| compound | symmetry | system | functional | result |
|---|---|---|---|---|
| β-N₄Si₃ | - | vacancy-hydrogen pair (V_{N}–Hᵢ), charge -3, Cs symmetry, atom: the defect's H, with 1 Si as neighbours | DFT (r2SCAN) | Einstein frequency along the stiffest axis (all other atoms fixed) 1746 1/cm; Einstein wavenumber along the intermediate principal axis (all other atoms fixed) 972 1/cm; single-atom vibrational frequency in the softest direction with all other atoms frozen 778 1/cm |
| Si | - | nitrogen substitutional (NSi), charge +1, Td symmetry, atom: the defect's N, with 4 Si as neighbours | PBEsol at r²SCAN's lattice | largest wavenumber from the one-atom partial Hessian (rest of the 64-site supercell frozen, one k-point) 416 1/cm |
| 4H-CSi | - | titanium-oxygen pair (Ti_{Si}–Oᵢ), 4H polytype, charge -2, Cs symmetry, atom: the defect's O, with 3 Si and 1 Ti as neighbours | PBEsol at r²SCAN's lattice | Einstein frequency along the stiffest axis (all other atoms fixed) 658 1/cm |
| α-quartz O₂Si | - | phosphorus-oxygen pair (P_{Si}–Oᵢ), charge +1, C1 symmetry, atom: the defect's P, with 4 O as neighbours | DFT (r2SCAN) | Einstein frequency along the stiffest axis (all other atoms fixed) 801 1/cm; Einstein wavenumber along the intermediate principal axis (all other atoms fixed) 788 1/cm; single-atom vibrational frequency in the softest direction with all other atoms frozen 691 1/cm |
| monoclinic HfO2 | P21/c | Si on Hf's site next to interstitial Cu, charge -1, C1 symmetry, atom: the defect's Si, with 3 O and 1 Cu as neighbours | DFT (r2SCAN) | Einstein frequency along the stiffest axis (all other atoms fixed) 596 1/cm; Einstein wavenumber along the intermediate principal axis (all other atoms fixed) 517 1/cm; single-atom vibrational frequency in the softest direction with all other atoms frozen 465 1/cm |